Simulation summary

Ru₂RhNiAl₄ in Pmm2, No. 25, [100] axis strained uniaxially by -3% by r²SCAN+SOC (remark: doubtful: the average over energy may be far from the value at the Fermi level itself, and can even change the other way) -> density of states within about 0.2 eV of the Fermi level 0.221 states/eV per atom
ordered ZnS₀.₂Se₀.₄Te₀.₄ in R3m, No. 160 by DFT-r2SCAN -> density of states within about 0.2 eV of the Fermi level 0.216 states/eV per atom
Cu3Au-type TiPt₃, [111] axis strained uniaxially by +2% by optB86b-vdW -> density of states within about 0.2 eV of the Fermi level 0.473 states/eV per atom, mean Fermi velocity 2.397 10⁵ m/s, energy relative to the unstrained cell 6.581 meV/atom, uniaxial stress, positive in tension 6.987 GPa
Ba2Zn2Al in Immm by DFT-HSE06 -> density of states within about 0.2 eV of the Fermi level 0.647 states/eV per atom, shear modulus (Hill average) 15.33 GPa, Young's modulus (Hill average) 38.77 GPa, Poisson's ratio (Hill average) 0.264, longitudinal speed of sound in a polycrystal 3.207 km/s, transverse speed of sound in a polycrystal 1.816 km/s
In₂GaAsBi₂ in I-4m2, No. 119 by r²SCAN+SOC -> density of states within about 0.2 eV of the Fermi level 0.080 states/eV per atom
BaNiSi₂ in R3m, No. 160 by r²SCAN+rVV10 -> density of states within about 0.2 eV of the Fermi level 0.381 states/eV per atom, mean Fermi velocity 4.357 10⁵ m/s
ZrAuAl₂ in P4/mmm, No. 123, in the ZrAuGa₂ lattice by DFT (LDA) -> density of states within about 0.2 eV of the Fermi level 0.390 states/eV per atom, mean Fermi velocity 6.095 10⁵ m/s
LaAg₃Ga in I4mm, No. 107 by optB88-vdW -> density of states within about 0.2 eV of the Fermi level 0.712 states/eV per atom
Zr₆MoSn in Pm-3, No. 200 by DFT-PBEsol -> density of states within about 0.2 eV of the Fermi level 1.570 states/eV per atom
Ta3Ru4Cu in Pmmm, +4.5% uniaxial strain along [001] by DFT-PBEsol -> density of states within about 0.2 eV of the Fermi level 0.381 states/eV per atom, energy relative to the unstrained cell 20.84 meV/atom, uniaxial stress, positive in tension 10.19 GPa
HfSn2 in Cmcm by HSEsol+SOC -> density of states within about 0.2 eV of the Fermi level 0.279 states/eV per atom
blue gold (AuIn₂), ε = +1.6% along [111], all other strain components zero by r²SCAN+SOC -> density of states within about 0.2 eV of the Fermi level 0.336 states/eV per atom, mean Fermi velocity 11.35 10⁵ m/s, energy relative to the unstrained cell 1.419 meV/atom, uniaxial stress, positive in tension 1.408 GPa
CaLaAgCu in F-43m, No. 216 by MGGAC -> density of states within about 0.2 eV of the Fermi level 0.750 states/eV per atom, mean Fermi velocity 4.200 10⁵ m/s
MnCo₃Ga₄ in P4/mmm, No. 123, ε = +3% along [001], all other strain components zero by DFT-PBEsol -> density of states within about 0.2 eV of the Fermi level 0.426 states/eV per atom, spin polarisation near the Fermi level -7.12 %, largest spin moment on one atom 2.540 μB, energy relative to the unstrained cell 6.156 meV/atom, uniaxial stress, positive in tension 5.475 GPa
NbW₂ in Fd-3m, No. 227 by optB88-vdW -> density of states within about 0.2 eV of the Fermi level 1.187 states/eV per atom
Mg₆AgGa in I4/mmm, No. 139 by HSEsol -> density of states within about 0.2 eV of the Fermi level 0.305 states/eV per atom